HgTiO3 in C2/m, O vacancy by a hydrogen-like model (on r²SCAN's band mass) (remark: a hydrogen-like estimate) → donor ionisation energy E_C − E_D calculated with HSE06 0.02 eV, HSE06 energy separation between the deepest defect level and the nearest band edge 0.10 eV
tetragonal NaAgZnGeO4 in I-4, no. 82, v_O center by the study of a defect in HSE06 (with r²SCAN's lattice and size correction) → donor ionisation energy E_C − E_D calculated with HSE06 1.67 eV, distance of the deepest anion-vacancy transition level from the closest band edge in HSE06 0.80 eV